HSE06 hybrid DFT run on Si(110)/SiO2 interface (model A, ε = -0.1%) with Si hopping via O-Si⁴⁺-O around site 8 (θ(Si-O-Si) = 129°, 153°) finished: defect formation energy E_form, taking the atom in crystalline silicon as the reference = 3.76 eV, energy difference for the hop (final minus initial) = 0.06 eV, hopping barrier = 0.69 eV
r2SCAN (VASP, relaxed, arrangements: 3) run on Ge hopping along Si⁴⁺-O-Si⁴⁺ in amorphous SiO2 with an oxygen vacancy (across 28: Si-O-Si 136°) finished: defect formation energy E_form, taking the atom in crystalline silicon as the reference = 4.60 eV